Simulation summary

At the OFR2 level, a Sn atom occupying a Nb lattice site (SnNb) in NbAgCs2Se4 [#70] (1 in 4) (remark: doubtful: it includes the strain energy of another functional's geometry) shows a substitutional energy of 2.88 eV.